With r2SCAN+rVV10, we obtain for the reaction imidazole → N2C3H3* + H* (by N-H scission, opening one of the surface's Si-O bonds) on methylated amorphous SiO2 (a model of SiOCH), with 2.8 Si-CH3 and 1.4 OH per nm² (1.45 nm² cell) (remark: one patch of a glass that a learned potential made; the slab may have a lower form) a dTS(H–O) of the bond formed in the reaction of 1.07 Å, a dTS(N–Si) of the bond formed in the reaction of 2.26 Å, a N–H separation at the saddle point for the bond that breaks of 1.45 Å, an O–Si separation at the saddle point for the bond that breaks of 1.83 Å and a TS imaginary frequency (lower bound) of 373 cm^-1.
Calculations on the reaction C4H12NOSi* + H2O → C4H13NOSi + OH* at a full inhibitor layer of bis(dimethylamino)dimethylsilane (bound by SiMe2(NMe2)2 + H* → SiC4H12N* + C2H7N; 1.7 per nm²) on non-crystalline HfO2 with 6.7 surface OH groups per square nanometer (1.19 nm² cell) with r2SCAN+rVV10 (remark: one patch of a glass that a learned potential made) yield a dTS(H–O) of the bond formed in the reaction of 1.11 Å, a dTS(O–Hf) of the bond formed in the reaction of 2.20 Å, an O–H separation at the saddle point for the bond that breaks of 1.32 Å, an O–Hf separation at the saddle point for the bond that breaks of 2.35 Å, a TS imaginary frequency (lower bound) of 187 cm^-1 and a ΔE_ZPE of the transition state with respect to the isolated reactants of 0.03 eV.